Calculated properties

We ran optB88-vdW//rev-vdW-DF2 on the surface reaction CHC(O)CHO* + O* ⟶ CHC(O)CO* + OH* on the Cu(111) slab (remark: the same calculation in rev-vdW-DF2 missed its lab check) and found that its E<sub>a</sub> relative to separately adsorbed reactants is 0.89 eV.
We ran rev-vdW-DF2 on the reaction Mo((CH3)3CN)2(N(CH3)2)2* + H* → Mo((CH3)3CN)2(N(CH3)2)* + HN(CH3)2* on Mo(110) precovered with 4.6 H per nm² (1.75 nm² cell) (remark: this method missed its lab check on clean surfaces' barriers; the barrier may be too low, as DFT didn't follow the whole path; DFT didn't follow the whole path) and found that its E<sub>a</sub> relative to separately adsorbed reactants is 1.56 eV.
When the surface reaction CH<sub>2</sub>C(CH<sub>2</sub>)CH<sub>2</sub>O* + O* ⟶ CH<sub>2</sub>C(CH)CH<sub>2</sub>O* + OH* on the Ru(10-15) slab is calculated with optB88-vdW//rev-vdW-DF2 (remark: the same calculation in rev-vdW-DF2 missed its lab check), the E<sub>a</sub> relative to separately adsorbed reactants is 1.79 eV.
We ran rev-vdW-DF2 on Co(tmeda)Cl<sub>2</sub>* + Al(C<sub>2</sub>H<sub>5</sub>)<sub>3</sub>* → Co(tmeda)Cl* + Al(C<sub>2</sub>H<sub>5</sub>)<sub>3</sub>Cl* on the Al/Co-terminated CoAl(110) surface (tmeda: tetramethylethylenediamine) (remark: this method missed its lab check; only an estimate, as no saddle converged) and found that its E<sub>a</sub> relative to separately adsorbed reactants is 1.05 eV.